Ga-site Si neighboring interstitial H in zinc-blende gallium(III) phosphide (charge +1, spin 1/2, about C3v symmetry, nucleus: P with 4 Ga at 2.34 to 2.36 Å, 3.56 Å from the atom with the most spin, mean of 3 alike) was studied in HSE06 hybrid DFT (remark: this charge is never the stable one; the isotropic part lacks core polarization), where its weakest principal phosphorus-31 hyperfine coupling equals 27.6 MHz, its median-magnitude eigenvalue of A(³¹P) equals 28.6 MHz and its ³¹P principal hyperfine coupling constant (largest in magnitude) equals 39.9 MHz.